Simulation summary

compound	case	functional	remark	¹⁷O quadrupolar coupling constant C_Q [MHz]
amorphous phase of InGaZnO<sub>4</sub> (270 K/ps quench)	O atom (bonded to 1 In and 3 Ga; 2.93 Å from the defect) at interstitial H (charge -1; as H on metal; nearest metals Ga at 1.5 Å, Zn at 2.5 Å, In at 2.6 Å, Zn at 2.9 Å and In at 3.3 Å)	HSE06 on r2SCAN geometries	such values missed their lab check; a learned potential made the glass; usually not the lowest form at this charge	2.30